Computed values

- TiBr3, freestanding sheet: DFT-PBEsol lowest optical phonon frequency at Γ (imaginary shown as negative) -111.1 cm-1
- In2GaAlS6 [R3]: PBE+D3(BJ) m_e* 0.10 mₑ
- NdFeO3 [Pm-3m], at 10 GPa: LAK (remark: not the ground state) net spin moment 1.42 μB per atom
- InGa2AlP4 [Pm]: DFT-PBEsol (remark: doubtful) m_e* 0.30 mₑ